DFT results

Y5ZrIr6 [Cmmm, no. 65] was studied in DFT (r2SCAN), where its elastic constant (C11) equals 206 GPa, its elastic constant (C12) equals 94.9 GPa, its elastic constant (C13) equals 136 GPa, its elastic constant (C22) equals 202 GPa, its elastic constant (C23) equals 135 GPa and its elastic constant (C33) equals 192 GPa.
Within r²SCAN+rVV10 shifted to the HSE06 gap, NdSmBr3 [C2/m, no. 12] (remark: 4f levels left out) is found to have a calculated onset above band gap of 0.13 eV, an onset of direct absorption at 10 per μm of 1.32 eV, a direct absorption at 589 nm of 20 per μm and an efficiency of an ideal solar cell 0.5 μm thick by direct absorption of 27.8 %.